Relaxed structures from a DFT study of C on Zn's site in MgZnSe2 (P-4m2)

They can include metastable forms and reference structures, such as a clean host or a free molecule. Learned potentials proposed many of the starting structures, and made any amorphous part.

A periodic cell (CMg12Se24Zn11, charge -2, atomic moments summing to 1.1 μB), relaxed in r2SCAN+rVV10 with forces of up to 0.24 eV/Å left:
48
Lattice="-4.0806 -8.1612 -5.8158 4.0806 -8.1612 5.8158 -8.1612 4.0806 5.8158" pbc="T T T"
Mg -3.66 -8.048 -5.179
Zn -6.218 -5.942 -2.923
Se -6.083 -8.156 -1.654
Se -2.165 -4.022 -1.683
Se -2.034 -12.105 -1.588
Se -2.025 -7.64 -1.585
Se -6.314 -3.993 -1.4
Mg -4.08 -8.116 -0.094
Mg -4.095 -4.019 -0.122
Mg -4.059 -12.19 -0.019
Mg -0.015 -12.148 0.004
Mg -8.354 -3.982 0.37
Se -7.962 -6.263 1.449
Se -0.138 -2.263 1.362
Se -4.086 -10.133 1.501
Se -0.034 -10.073 1.521
Se -4.011 -6.081 1.463
Se 0.073 -6.101 1.482
Se -4.061 -2.005 1.468
Se -0.15 -14.011 1.609
Se -8.151 -1.862 1.631
Zn -10.212 -6.24 2.541
C -10.253 -4.203 2.454
Zn -1.972 -6.108 2.844
Zn -2.046 -2.078 2.843
Zn -6.099 -1.961 2.799
Zn -5.999 -6.142 2.91
Zn -6.096 -10.184 2.977
Zn -2.053 -10.192 2.95
Zn 2.083 -6.099 2.97
Zn 2.002 -10.05 3.065
Se -6.064 -4.052 4.231
Se -6.061 -8.127 4.341
Se -1.99 -8.095 4.286
Se -2.033 -4.079 4.278
Se -6.087 0.029 4.302
Se -6.136 -12.185 4.403
Se 2.22 -8.027 4.438
Mg -8.316 -0.109 5.565
Mg -8.126 -4.04 5.727
Mg -3.993 -0.072 5.72
Mg 0.088 -8.081 5.799
Mg -4.067 -4.067 5.822
Mg -3.997 -8.114 5.884
Se -0.113 -6.046 7.35
Se -4.034 -2.028 7.349
Se -4.117 -6.036 7.388
Zn -2.111 -6.041 8.805

A periodic cell (CMg24Se48Zn23, charge -1, atomic moments summing to 0.5 μB), relaxed in r2SCAN+rVV10:
96
Lattice="0 8.1612 11.6317 8.1612 -12.2419 0 8.1612 12.2419 0" pbc="T T T"
Mg 8.102 -8.228 0.036
Mg 12.255 -4.113 0.006
Mg 4.065 -0.07 0.053
Mg 3.949 3.982 0.251
Se 8.166 10.181 1.437
Se 8.246 -10.215 1.517
Se 8.137 -6.107 1.479
Se 4.173 -2.137 1.506
Se 8.229 -2.041 1.46
Se 12.294 -2.036 1.49
Se 8.238 2.029 1.473
Se 12.254 2.035 1.491
Se 8.156 6.12 1.504
Se 12.229 6.091 1.509
Se 4.049 6.128 1.58
Se 4.038 1.815 1.866
Zn 14.383 2.038 2.771
Zn 10.24 10.126 2.763
Zn 6.126 -6.174 2.885
Zn 6.231 -2.115 2.896
Zn 10.257 -1.993 2.874
Zn 6.285 1.947 2.932
Zn 10.257 2.068 2.893
Zn 6.122 6.092 2.911
Zn 10.195 6.12 2.89
Zn 6.175 10.198 2.885
Zn 10.116 -6.075 2.989
C 3.409 1.469 3.762
Se 2.02 0.052 3.982
Se 1.908 4.129 4.191
Se 6.18 12.249 4.244
Se 6.14 -4.136 4.286
Se 10.196 -3.99 4.291
Se 6.326 -0.108 4.288
Se 10.285 0.03 4.274
Se 6.141 4.032 4.266
Se 14.259 4.033 4.263
Se 10.185 4.094 4.293
Se 6.127 8.154 4.27
Se 10.194 8.176 4.262
Mg 4.128 0.22 5.535
Mg 3.942 3.897 5.583
Mg 8.233 12.35 5.744
Mg 8.164 -8.124 5.771
Mg 8.171 -4.078 5.831
Mg 12.325 -0.021 5.796
Mg 8.145 4.079 5.835
Mg 12.245 4.058 5.8
Mg 4.078 8.128 5.8
Mg 8.156 8.199 5.801
Mg 12.245 8.209 5.793
Mg 8.295 -0.031 5.867
Se 4.078 6.019 7.22
Se 12.235 10.341 7.19
Se 4.069 2.038 7.34
Se 12.261 2.011 7.345
Se 12.245 6.13 7.292
Se 8.15 6.151 7.322
Se 4.094 10.181 7.332
Se 8.161 10.281 7.285
Se 8.157 -6.122 7.352
Se 8.189 -2.058 7.39
Se 8.197 2.03 7.362
Se 8.145 14.307 7.351
Zn 10.239 10.242 8.628
Zn 6.056 -2.001 8.655
Zn 6.112 2.033 8.698
Zn 2.09 6.107 8.658
Zn 6.058 6.129 8.655
Zn 10.214 6.128 8.683
Zn 14.274 6.131 8.704
Zn 6.122 10.235 8.724
Zn 10.203 14.282 8.708
Zn 10.239 -2.067 8.773
Zn 10.238 2 8.763
Zn 6.108 14.229 8.768
Se 10.217 8.192 10.03
Se 14.253 8.185 10.044
Se 6.096 0.007 10.081
Se 2.051 4.081 10.084
Se 6.132 4.093 10.056
Se 10.234 4.087 10.08
Se 14.275 4.073 10.085
Se 2.054 8.114 10.12
Se 6.085 8.171 10.093
Se 10.178 12.237 10.081
Se 10.204 -0.034 10.171
Se 6 12.199 10.223
Mg 8.115 -4.008 11.612
Mg 4.104 4.016 11.58
Mg 8.17 4.067 11.584
Mg 8.175 8.158 11.562
Mg 12.239 8.168 11.593
Mg 8.14 12.243 11.609
Mg 12.22 12.225 11.602
Mg 8.162 16.299 11.583

A periodic cell (CMg12Se24Zn11, charge -1, atomic moments summing to 0.5 μB), relaxed in r2SCAN+rVV10 with forces of up to 0.28 eV/Å left:
48
Lattice="-4.0806 -8.1612 -5.8158 4.0806 -8.1612 5.8158 -8.1612 4.0806 5.8158" pbc="T T T"
Se -3.968 -6.122 -4.042
Zn -6.189 -6.127 -2.964
C -3.087 -6.1 -2.127
Se -1.956 -8.25 -1.72
Se -2.033 -4.15 -1.726
Se -6.126 -8.207 -1.629
Se -6.145 -4.069 -1.624
Se -1.903 -12.354 -1.488
Mg -3.97 -7.956 -0.281
Mg -4.036 -4.224 -0.195
Mg -4.005 -12.199 -0.041
Mg -8.095 -4.033 0.013
Mg -12.084 -4.091 0.119
Se -4.046 -10.085 1.378
Se -8.074 -6.17 1.448
Se -4 -2.143 1.398
Se 0.05 -10.164 1.507
Se 0.077 -6.168 1.462
Se -4.023 -6.133 1.515
Se 0.092 -2.164 1.469
Se -8.141 -2.051 1.51
Zn -6.092 -2.072 2.718
Zn -6.021 -10.193 2.844
Zn -2.053 -10.178 2.821
Zn -1.963 -6.138 2.847
Zn -1.996 -2.09 2.802
Zn -10.086 -6.258 2.887
Zn -6.071 -6.15 2.888
Se -1.968 -8.16 4.234
Se -6.055 -4.084 4.22
Se -1.954 -4.098 4.236
Se -6.073 -0.038 4.206
Se -6.063 -12.229 4.263
Se -6.045 -8.188 4.284
Se 2.181 -8.17 4.343
Mg -8.154 -4.107 5.686
Mg -4.019 -4.093 5.739
Mg -8.166 -0.088 5.67
Mg -3.976 -8.243 5.816
Mg 0.062 -8.217 5.772
Mg -4.046 -0.044 5.75
Mg -8.017 -8.195 5.914
Se -0.016 -6.124 7.25
Se -4.033 -6.118 7.277
Se -4.017 -2.071 7.3
Zn -6.051 -6.088 8.695
Zn -2.022 -6.123 8.698
Zn -6.048 -2.107 8.696

A periodic cell (CMg12Se24Zn11, charge +1, atomic moments summing to 0.6 μB), relaxed in r2SCAN+rVV10 with forces of up to 0.12 eV/Å left:
48
Lattice="-4.0806 -8.1612 -5.8158 4.0806 -8.1612 5.8158 -8.1612 4.0806 5.8158" pbc="T T T"
Se -3.827 -6.111 -4.081
Zn -2.07 -10.205 -2.932
C -2.07 -6.103 -2.894
Zn -6.11 -6.105 -2.784
Se -2.068 -7.933 -1.712
Se -2.07 -4.298 -1.693
Se -2.01 -12.216 -1.465
Se -6.141 -8.187 -1.527
Se -6.171 -4.032 -1.465
Mg -4.087 -12.224 0.014
Mg -4.084 -8.113 -0.04
Mg -0.053 -8.114 -0.014
Mg -4.091 -4.131 -0.018
Mg -0.034 -4.146 -0.019
Mg 0.047 -12.22 0.072
Mg -12.188 -4.084 0.064
Mg -8.239 -4.056 0.06
Se -4.075 -10.154 1.497
Se -8.178 -6.119 1.534
Se -4.085 -6.129 1.542
Se -4.174 -2.077 1.51
Se -0.058 -2.084 1.522
Se -0.029 -10.154 1.55
Se -0.023 -6.131 1.576
Se -8.471 -2.028 1.726
Zn -6.122 -10.177 2.885
Zn -2.078 -10.167 2.931
Zn -6.132 -6.129 2.913
Zn -2.117 -2.071 2.897
Zn -2.069 -6.133 2.965
Zn 2.036 -6.118 2.962
Zn -6.186 -2.051 2.98
Se -6.126 -12.214 4.287
Se -6.136 -8.16 4.303
Se -6.162 -4.099 4.31
Se -2.065 -4.077 4.321
Se -6.144 0.014 4.297
Se -2.093 -8.171 4.373
Se 2.062 -8.172 4.367
Mg -4.109 -4.068 5.837
Mg -4.101 -0.007 5.829
Mg -0.014 -8.158 5.851
Mg -4.158 -8.149 5.882
Se -4.064 -6.106 7.375
Se 0.069 -6.104 7.365
Se -4.107 -2.032 7.364
Zn -6.121 -6.103 8.712
Zn -1.999 -6.1 8.736

A periodic cell (CMg12Se24Zn11, charge +2), relaxed in HSE06 with forces of up to 0.16 eV/Å left:
48
Lattice="-4.0806 -8.1612 -5.8158 4.0806 -8.1612 5.8158 -8.1612 4.0806 5.8158" pbc="T T T"
Se -3.742 -6.124 -4.053
C -2.056 -6.118 -2.908
Zn -6.126 -6.096 -2.76
Se -2.054 -7.813 -1.795
Se -2.056 -4.432 -1.772
Se -6.128 -8.198 -1.551
Se -1.985 -12.198 -1.483
Se -6.168 -4.018 -1.474
Mg -4.103 -8.073 -0.052
Mg -4.064 -12.213 -0.01
Mg -0.011 -8.062 -0.016
Mg -4.112 -4.174 -0.021
Mg -12.138 -4.122 0.007
Mg -8.248 -4.078 0.03
Se -4.032 -10.131 1.448
Se -0.031 -10.135 1.509
Se -8.158 -6.119 1.502
Se -4.156 -2.102 1.479
Se -0.073 -2.109 1.459
Se -4.072 -6.133 1.554
Se -0.012 -6.127 1.597
Se -8.53 -2.036 1.772
Zn -10.234 -6.214 2.749
Zn -6.09 -10.173 2.825
Zn -2.068 -10.148 2.922
Zn -6.126 -6.138 2.908
Zn -2.116 -2.093 2.887
Zn -2.062 -6.146 2.99
Zn 2.067 -6.12 2.95
Zn -6.11 -2.063 3.013
Se -6.095 -12.212 4.234
Se -6.125 -8.176 4.274
Se -6.146 -4.11 4.307
Se -2.046 -4.081 4.316
Se -6.12 0.015 4.27
Se -2.085 -8.186 4.393
Se 2.088 -8.195 4.352
Mg 0.011 -8.175 5.837
Mg -4.085 -4.07 5.825
Mg -8.149 -0.118 5.777
Mg -4.082 -0.018 5.808
Mg -8.082 -8.113 5.855
Mg -4.172 -8.138 5.858
Se -4.024 -6.117 7.35
Se 0.128 -6.105 7.323
Se -4.094 -2.035 7.34
Zn -6.098 -6.032 8.595
Zn -1.938 -6.104 8.695

A periodic cell (CMg12Se24Zn11, charge +1, net moment 1 μB), relaxed in HSE06:
48
Lattice="-4.0806 -8.1612 -5.8158 4.0806 -8.1612 5.8158 -8.1612 4.0806 5.8158" pbc="T T T"
Se -3.723 -6.226 -4.16
Zn -6.127 -6.078 -2.779
Se -2.044 -7.953 -1.886
Se -6.147 -8.166 -1.556
Se -2.105 -4.034 -1.598
Se -1.958 -12.188 -1.47
Se -6.114 -3.992 -1.525
Mg -4.098 -8.01 -0.103
Mg -8.205 -4.124 -0.077
Mg -0.15 -4.028 -0.06
Mg -4.063 -12.167 -0.033
Mg -4.028 -3.977 -0.029
Se -4.044 -10.073 1.412
Se -0.014 -10.079 1.487
Se -8.155 -6.132 1.459
Se -0.031 -6.052 1.525
Se -4.063 -6.05 1.483
Se -4.219 -1.978 1.54
Se -0.041 -2.024 1.515
Se -8.531 -2.16 1.658
C -10.207 -2.553 2.529
Zn -6.103 -10.16 2.797
Zn -10.202 -6.199 2.793
Zn -6.109 -6.124 2.842
Zn -2.054 -10.118 2.873
Zn -2.065 -6.125 2.937
Zn -2.119 -2.053 2.864
Zn 2.023 -10.135 2.996
Zn -6.159 -2.032 3.053
Se -6.108 -12.211 4.187
Se -6.123 -8.153 4.236
Se 2.041 -8.047 4.325
Se -6.138 -4.114 4.282
Se -2.046 -4.058 4.29
Se -6.199 0.052 4.287
Se -2.113 -8.155 4.371
Mg -0.012 -8.109 5.821
Mg -4.082 -4.089 5.813
Mg -8.162 -3.948 5.768
Mg -4.127 -0.016 5.765
Mg -8.039 -8.089 5.876
Mg -4.202 -8.138 5.864
Se -4.099 -6.107 7.349
Se 0.104 -6.049 7.317
Se -4.103 -2.026 7.299
Zn -2.002 -6.11 8.646
Zn -6.125 -1.967 8.712
Mg -4.027 -4.125 11.562

A periodic cell (CMg12Se24Zn11), relaxed in HSE06 with forces of up to 0.11 eV/Å left:
48
Lattice="-4.0806 -8.1612 -5.8158 4.0806 -8.1612 5.8158 -8.1612 4.0806 5.8158" pbc="T T T"
Mg -4.056 -8.135 -5.769
Zn -2.06 -10.216 -2.925
Zn -6.077 -6.112 -2.887
C -2.053 -6.119 -2.896
Se -2.072 -8.066 -1.679
Se -2.073 -4.172 -1.666
Se -2.021 -12.248 -1.497
Se -6.135 -8.175 -1.54
Se -6.15 -4.061 -1.513
Mg -4.064 -8.154 -0.064
Mg -0.067 -8.149 -0.064
Mg -4.067 -4.093 -0.053
Mg -0.065 -4.103 -0.06
Mg 0.025 -12.26 0.046
Mg -8.19 -4.054 0.034
Se -4.085 -10.181 1.487
Se -0.015 -10.171 1.504
Se -8.17 -6.127 1.507
Se -4.086 -6.129 1.484
Se -0.02 -6.129 1.5
Se -4.14 -2.061 1.495
Se -0.033 -2.07 1.496
Se 0.178 -14.277 1.647
Se -8.35 -2.035 1.621
Zn -6.125 -10.193 2.888
Zn -2.056 -10.186 2.898
Zn 2.03 -10.181 2.906
Zn -6.121 -6.13 2.89
Zn -2.06 -6.134 2.9
Zn 2.025 -6.119 2.909
Zn -2.082 -2.053 2.876
Zn -6.194 -2.048 2.901
Se -6.123 -12.226 4.297
Se -6.126 -8.162 4.295
Se -2.074 -8.163 4.319
Se 2.053 -8.145 4.327
Se -6.145 -4.091 4.284
Se -2.056 -4.085 4.283
Se -6.142 0 4.283
Mg -0.013 -8.16 5.815
Mg -4.097 -4.081 5.805
Mg -0.008 -4.077 5.802
Mg -4.095 -0.004 5.8
Mg -4.117 -8.172 5.859
Se -4.072 -6.108 7.345
Se 0.037 -6.114 7.333
Se -4.096 -2.041 7.324
Zn -2.015 -6.108 8.725

A periodic cell (CMg12Se24Zn11, charge -1, net moment 1 μB), relaxed in HSE06 with forces of up to 0.17 eV/Å left:
48
Lattice="-4.0806 -8.1612 -5.8158 4.0806 -8.1612 5.8158 -8.1612 4.0806 5.8158" pbc="T T T"
Zn -6.111 -6.06 -3.009
Se -2.11 -8.057 -1.899
Se -2.3 -3.995 -1.765
Se -2.089 -12.126 -1.585
Se -6.088 -8.163 -1.619
Se -6.248 -4.017 -1.526
Mg -4.042 -8.051 -0.104
Mg -4.117 -4.01 -0.101
Mg -4.093 -12.196 -0.01
Mg -0.111 -12.212 0.054
Mg -8.237 -4.131 0.062
Se -0.029 -2.195 1.257
Se -0.132 -10.003 1.368
Se -0.029 -14.243 1.499
Se -4.129 -10.103 1.457
Se -8.088 -6.215 1.485
Se -4.069 -6.072 1.471
Se -0.09 -6.108 1.519
Se -4.043 -2.006 1.472
Se -8.222 -2.25 1.898
Zn -10.258 -6.17 2.639
Zn -1.936 -2.058 2.788
Zn -6.135 -10.194 2.93
Zn -2.082 -10.136 2.873
Zn 1.82 -10.069 2.914
Zn -6.058 -6.199 2.93
Zn 1.962 -6.027 2.879
Zn -5.962 -2.109 2.946
Zn -2.087 -6.148 2.958
C -8.914 -2.541 3.763
Se -6.189 -12.225 4.345
Se 1.924 -8.034 4.274
Se -5.993 -4.168 4.304
Se -2.041 -4.056 4.277
Se -6.125 -0.05 4.304
Se -6.157 -8.195 4.384
Se -2.228 -8.18 4.415
Mg -8.431 -0.34 5.409
Mg -8.205 -3.855 5.541
Mg -4.033 -0.072 5.749
Mg -0.091 -8.09 5.814
Mg 3.946 -8.101 5.846
Mg -4.019 -4.125 5.877
Mg -4.246 -8.239 6.085
Se -4.166 -6.113 7.434
Se -0.098 -6.059 7.354
Se -4.103 -2.045 7.354
Zn -2.103 -6.124 8.786

A periodic cell (CMg12Se24Zn11, charge -2, net moment 2 μB), relaxed in HSE06 with forces of up to 0.12 eV/Å left:
48
Lattice="-4.0806 -8.1612 -5.8158 4.0806 -8.1612 5.8158 -8.1612 4.0806 5.8158" pbc="T T T"
Zn -2.042 -10.165 -2.774
Zn -6.158 -6.053 -2.669
Se -2.087 -4.154 -1.574
Se -2 -12.283 -1.485
Se -2.009 -8.121 -1.521
Se -6.066 -8.179 -1.441
Se -6.321 -4.048 -1.314
Mg -0.094 -4.101 -0.09
Mg -4.084 -4.034 -0.078
Mg -3.946 -8.15 0.013
Mg -0.04 -8.191 -0.019
Mg -8.14 -8.031 0.041
Mg -4.026 -12.25 0.052
Mg -8.961 -3.764 0.592
C -10.912 -3.109 1.42
Se -4.04 -10.193 1.543
Se -4.055 -6.075 1.521
Se 0.042 -6.123 1.49
Se 0.054 -2.131 1.535
Se -3.974 -2.038 1.546
Se -0.109 -14.155 1.555
Se 0.031 -10.195 1.564
Se -8.177 -6.028 1.583
Se -8.022 -1.77 1.688
Zn -6.095 -10.192 2.895
Zn -1.993 -6.104 2.881
Zn -6.097 -6.043 2.91
Zn -6.015 -1.98 2.901
Zn -1.95 -2.035 2.915
Zn -2.008 -10.314 2.99
Zn 2.07 -10.283 3.001
Se -6.099 -12.275 4.155
Se 2.092 -8.155 4.298
Se -6.038 -8.134 4.281
Se -1.956 -8.149 4.258
Se -1.985 -4.081 4.333
Se -6.083 -4.035 4.333
Se -6.083 0.052 4.352
Mg -3.968 -8.15 5.822
Mg 0.064 -8.176 5.824
Mg -8.072 -8.085 5.784
Mg -4.047 -4.032 5.835
Mg -8.072 3.998 5.787
Se -4.084 -6.081 7.313
Se -4.059 -1.96 7.321
Se 0.074 -6.147 7.36
Zn -2.024 -6.165 8.658
Zn -6.099 -2.049 8.725

A periodic cell (CMg12Se24Zn11, charge -4), relaxed in HSE06 with forces of up to 0.25 eV/Å left:
48
Lattice="-4.0806 -8.1612 -5.8158 4.0806 -8.1612 5.8158 -8.1612 4.0806 5.8158" pbc="T T T"
Se -4.416 -6.425 -4.18
Zn -6.298 -6.151 -2.823
Zn -2.054 -10.246 -2.661
Se -1.809 -4.447 -2.348
Se -2.055 -8.146 -1.483
Se -1.845 -12.321 -1.359
Se -6.23 -8.234 -1.416
Se -6.033 -4.112 -1.41
Mg -3.549 -4.024 -0.164
Mg -0.573 -4.058 -0.071
Mg -3.982 -12.284 -0.026
Mg -0.063 -8.268 0.009
Mg -4.06 -8.16 -0.01
Mg -8.189 -4.107 -0.04
Mg -0.14 -0.128 0.083
Se 0.006 -10.32 1.514
Se -4.081 -10.247 1.528
Se -8.248 -6.091 1.546
Se -4.094 -6.053 1.453
Se 0.006 -6.149 1.477
Se -8.101 -2.147 1.493
Se 0.08 -2.161 1.595
Se -4.156 -2.043 1.594
Zn -6.133 -6.064 2.812
Zn -2.05 -6.147 2.835
Zn -2.028 -2.038 2.829
Zn -2.006 -10.271 2.95
Zn -6.138 -10.135 2.896
Zn 2.052 -10.265 2.978
Zn 1.958 -6.068 2.989
Zn -6.191 -1.864 2.975
Se -6.103 -8.079 4.18
Se -2.111 -8.159 4.324
Se 1.948 -8.199 4.304
Se -1.992 -4.09 4.277
Se -6.151 -4.035 4.283
Se -6.221 -12.155 4.357
Se -6.339 0.118 4.441
Mg -4.071 -3.925 5.728
Mg -0.068 -8.19 5.875
Mg -4.2 -8.014 5.948
Mg -4.225 0.047 5.86
Mg -7.29 -8.602 6.44
Se -4.089 -5.834 7.314
C -5.422 -8.946 7.383
Se -0.173 -6.114 7.392
Se -4.142 -1.984 7.364
Zn -2.185 -6.051 8.795

A periodic cell (CMg12Se24Zn11, charge -3, net moment 1 μB), relaxed in HSE06 with forces of up to 0.11 eV/Å left:
48
Lattice="-4.0806 -8.1612 -5.8158 4.0806 -8.1612 5.8158 -8.1612 4.0806 5.8158" pbc="T T T"
Se -4.329 -6.421 -4.107
Zn -6.3 -6.184 -2.869
Zn -2.044 -10.263 -2.713
Se -1.849 -4.24 -2.081
Se -6.222 -8.265 -1.461
Se -2.077 -8.179 -1.514
Se -1.842 -12.305 -1.374
Se -6.116 -4.124 -1.438
Mg -3.763 -4.135 -0.225
Mg -0.066 -8.29 -0.051
Mg -0.271 -4.135 -0.082
Mg -3.976 -12.279 -0.043
Mg -4.07 -8.223 -0.035
Mg -8.228 -4.034 0.006
Mg -0.121 -0.067 0.08
Se -4.078 -6.112 1.442
Se -4.103 -10.263 1.536
Se -0.011 -10.282 1.541
Se -0.014 -6.198 1.479
Se -8.215 -6.082 1.526
Se 0.053 -2.162 1.524
Se -4.113 -2.12 1.467
Se -8.369 -2.232 1.751
Zn -6.119 -6.105 2.84
Zn -2.032 -2.07 2.811
Zn -6.203 -1.965 2.831
Zn -6.151 -10.13 2.915
Zn -2.061 -6.189 2.87
Zn -2.043 -10.258 2.952
Zn 1.975 -6.035 2.968
Se -1.982 -4.106 4.247
Se -6.08 -8.101 4.25
Se 1.961 -8.139 4.313
Se -6.131 -4.055 4.252
Se -6.239 0.056 4.304
Se -6.217 -12.161 4.353
Se -2.141 -8.19 4.371
Mg -4.055 -3.874 5.697
Mg -4.194 0.061 5.826
Mg -0.061 -8.183 5.851
Mg -4.186 -8.011 6.05
Mg -7.292 -8.543 6.526
Se -4.072 -5.773 7.299
Se -0.159 -6.119 7.361
Se -4.135 -1.951 7.354
C -5.41 -8.796 7.558
Zn -6.099 -6.043 8.712
Zn -2.166 -6.029 8.772

A periodic cell (CMg12Se24Zn11, charge -2), relaxed in HSE06 with forces of up to 0.10 eV/Å left:
48
Lattice="-4.0806 -8.1612 -5.8158 4.0806 -8.1612 5.8158 -8.1612 4.0806 5.8158" pbc="T T T"
Mg -3.996 -8.259 -5.417
Se -3.871 -5.972 -3.982
C -2.742 -7.577 -3.807
Zn -2.057 -10.408 -2.878
Zn -6.069 -5.995 -2.836
Se -2.255 -8.128 -1.922
Se -6.14 -8.167 -1.575
Se -2.125 -4.106 -1.639
Se -1.927 -12.362 -1.397
Se -6.336 -4.028 -1.41
Mg -4.13 -4.008 -0.152
Mg -4.096 -8.13 -0.106
Mg -4.046 -12.24 0.029
Mg -8.12 -8.028 0.02
Mg -9.062 -3.694 0.835
Se -0.009 -10.096 1.418
Se 0.059 -6.211 1.428
Se -4.046 -6.078 1.433
Se -4.054 -10.146 1.481
Se 0.017 -2.393 1.53
Se -3.948 -2.026 1.483
Se -8.154 -6.035 1.577
Se -7.954 -1.674 1.677
Zn -1.983 -6.122 2.813
Zn -1.996 -10.29 2.924
Zn -6.075 -10.189 2.947
Zn -6.062 -6.06 2.879
Zn -1.963 -2.1 2.899
Zn -5.942 -1.909 2.857
Zn 2.025 -10.181 2.998
Se -1.949 -8.135 4.216
Se -6.053 -4.005 4.25
Se -5.993 -8.105 4.291
Se -2.014 -4.126 4.313
Se -6.064 0.085 4.35
Se -6.197 -12.169 4.367
Se 2.161 -8.138 4.424
Mg -8.254 -4.037 5.53
Mg -8.272 -0.133 5.62
Mg -3.922 -8.052 5.827
Mg 0.04 -8.112 5.821
Mg -4.063 -4.008 5.839
Mg -7.952 -8.183 5.903
Se -4.035 -1.945 7.335
Se 0.006 -6.09 7.384
Se -4.082 -6.007 7.369
Zn -6.074 -2.113 8.744
Zn -2.047 -6.028 8.789

A periodic cell (CMg12Se24Zn11, charge +2), relaxed in DD-RSH-CAM with forces of up to 0.11 eV/Å left:
48
Lattice="-4.0806 -8.1612 -5.8158 4.0806 -8.1612 5.8158 -8.1612 4.0806 5.8158" pbc="T T T"
Se -3.709 -6.116 -4.054
C -2.056 -6.125 -2.909
Zn -6.118 -6.091 -2.759
Se -2.059 -7.785 -1.786
Se -2.061 -4.467 -1.779
Se -1.984 -12.194 -1.468
Se -6.13 -8.201 -1.543
Se -6.18 -4.012 -1.454
Mg -4.108 -8.07 -0.057
Mg -4.063 -12.212 -0.007
Mg -4.115 -4.178 -0.028
Mg -12.134 -4.124 0.016
Mg -8.258 -4.08 0.042
Se -4.032 -10.127 1.428
Se -0.073 -2.123 1.439
Se -0.038 -10.123 1.495
Se -8.152 -6.126 1.49
Se -4.069 -6.134 1.535
Se -4.16 -2.107 1.462
Se -0.015 -6.129 1.583
Se -8.565 -2.029 1.766
Zn -6.089 -10.171 2.822
Zn -10.232 -6.208 2.752
Zn -2.075 -10.144 2.925
Zn -6.121 -6.141 2.909
Zn 2.067 -6.12 2.95
Zn -2.113 -2.098 2.883
Zn -2.065 -6.149 2.992
Zn -6.118 -2.066 3.004
Se -6.096 -12.204 4.251
Se -6.121 -8.18 4.292
Se -6.134 -4.112 4.318
Se -2.039 -4.083 4.33
Se -6.112 0.013 4.278
Se -2.087 -8.185 4.416
Se 2.087 -8.197 4.37
Mg 0.009 -8.172 5.842
Mg -4.077 -4.071 5.822
Mg -8.166 -3.976 5.788
Mg -8.147 -0.129 5.763
Mg -4.078 -0.021 5.807
Mg -8.077 -8.106 5.859
Mg -4.173 -8.133 5.865
Se -4.026 -6.111 7.34
Se 0.134 -6.102 7.314
Se -4.093 -2.038 7.325
Zn -6.104 -6.035 8.6
Zn -1.94 -6.099 8.698

A periodic cell (CMg12Se24Zn11, charge +1, net moment 1 μB), relaxed in DD-RSH-CAM:
48
Lattice="-4.0806 -8.1612 -5.8158 4.0806 -8.1612 5.8158 -8.1612 4.0806 5.8158" pbc="T T T"
Se -3.71 -6.227 -4.172
Zn -6.098 -6.078 -2.792
Se -2.043 -7.942 -1.882
Se -2.107 -4.041 -1.584
Se -1.956 -12.187 -1.455
Se -6.15 -8.163 -1.545
Se -6.117 -3.995 -1.51
Mg -4.098 -8.005 -0.112
Mg -8.205 -4.128 -0.078
Mg -0.149 -4.032 -0.06
Mg -4.061 -12.169 -0.031
Mg -4.032 -3.976 -0.028
Se -4.039 -10.068 1.392
Se -8.154 -6.134 1.443
Se -0.015 -10.077 1.472
Se -0.032 -6.055 1.513
Se -4.062 -6.049 1.467
Se -4.23 -1.98 1.531
Se -0.044 -2.028 1.503
Se -8.544 -2.164 1.646
C -10.208 -2.528 2.548
Zn -6.098 -10.16 2.793
Zn -10.202 -6.195 2.793
Zn -6.107 -6.125 2.841
Zn -2.055 -10.118 2.877
Zn -2.066 -6.125 2.941
Zn -2.125 -2.051 2.865
Zn 2.024 -10.139 2.992
Zn -6.189 -2.033 3.039
Se -6.108 -12.209 4.201
Se -6.121 -8.156 4.252
Se 2.04 -8.051 4.343
Se -6.137 -4.113 4.292
Se -2.045 -4.057 4.306
Se -6.199 0.049 4.3
Se -2.113 -8.156 4.391
Mg -0.013 -8.109 5.828
Mg -4.085 -4.09 5.812
Mg -8.161 -3.947 5.763
Mg -4.128 -0.018 5.763
Mg -8.038 -8.088 5.877
Mg -4.201 -8.139 5.868
Se -4.098 -6.108 7.337
Se 0.114 -6.048 7.309
Se -4.102 -2.028 7.284
Zn -1.997 -6.112 8.649
Zn -6.124 -1.969 8.713
Mg -4.027 -4.13 11.564

A periodic cell (CMg12Se24Zn11), relaxed in DD-RSH-CAM:
48
Lattice="-4.0806 -8.1612 -5.8158 4.0806 -8.1612 5.8158 -8.1612 4.0806 5.8158" pbc="T T T"
Zn -2.061 -10.203 -2.924
Zn -6.068 -6.108 -2.883
C -2.06 -6.119 -2.909
Se -2.066 -8.049 -1.664
Se -2.07 -4.19 -1.652
Se -2.015 -12.241 -1.485
Se -6.138 -8.175 -1.53
Se -6.158 -4.059 -1.492
Mg -4.062 -8.146 -0.068
Mg -0.062 -8.143 -0.067
Mg -4.067 -4.097 -0.056
Mg -0.061 -4.108 -0.065
Mg -12.206 -4.061 0.048
Mg -8.201 -4.052 0.04
Se -4.082 -10.177 1.471
Se -0.017 -10.165 1.492
Se -8.174 -6.128 1.494
Se -4.084 -6.128 1.475
Se -0.022 -6.127 1.489
Se -4.143 -2.063 1.482
Se -0.033 -2.075 1.481
Se 0.182 -14.277 1.634
Se -8.365 -2.036 1.618
Zn -6.123 -10.191 2.886
Zn -2.057 -10.187 2.901
Zn 2.032 -10.195 2.906
Zn -6.124 -6.129 2.886
Zn -2.059 -6.136 2.904
Zn 2.024 -6.121 2.909
Zn -2.084 -2.054 2.877
Zn -6.201 -2.047 2.901
Se -6.122 -12.227 4.301
Se -6.125 -8.161 4.303
Se -2.077 -8.166 4.339
Se 2.06 -8.154 4.342
Se -6.143 -4.091 4.293
Se -2.053 -4.086 4.298
Se -6.141 0 4.292
Mg -0.01 -8.16 5.818
Mg -4.099 -4.08 5.803
Mg -0.004 -4.077 5.804
Mg -4.097 -0.005 5.799
Mg -8.126 -8.173 5.863
Mg -4.125 -8.176 5.863
Se -4.076 -6.107 7.328
Se 0.044 -6.114 7.326
Se -4.097 -2.04 7.314
Zn -2.018 -6.11 8.719
